## amorphous Ga-Zn oxide (Ga:Zn = 1:2), Zn atom (bonded to 3 O and 1 H; to 4 O without the defect; 1.76 Å from the defect) at an O vacancy holding one H (charge -1; as H on metal; the missing O was bonded to 1 Ga and 3 Zn; nearest metals Zn at 1.5 Å, Zn at 1.6 Å, Zn at 1.8 Å, Zn at 2.0 Å and Zn at 3.3 Å)
DFT (r2SCAN) results
remark: not checked against measurements; a learned potential made the glass; metals trap two of the electrons, and in HSE06 such forms are almost never as stable as charge +1; without the cell's charged background, about 0.2 eV higher per unit of positive charge; with the core hole its sign may differ
Zn 1s binding energy shift without final-state effects, relative to the Zn average in the defect-free film: 0.44 eV
initial-state ΔBE(Zn 1s) vs. the same atom without the defect: 0.21 eV

## HF-induced splitting of Si(OSiH₃)₃-OH (SiO₂ model cluster) at its Si–O bond under aqueous conditions, 3 additional explicit water molecules, 1 M etchant, associative mechanism
DLPNO-CCSD(T)/CBS//B3LYP-D4 plus ωB97M-V/SMD solvation results
remark: this method missed its lab check
ΔG_PC relative to isolated reactants (T = 25 °C): 13.6 kJ mol⁻¹